Simulation summary

[EAM (force field)] Pd3W (I4/mmm, No. 139), +2% strain applied along the [110] axis: E_strained − E_unstrained = 1.675 meV/atom, uniaxial stress (tension positive) = 1.558 GPa
[SG4] InCuGe2O6 (R3, No. 146): D(E) averaged from about 0.4 eV below to about 0.4 eV above EF = 0.679 states/eV per atom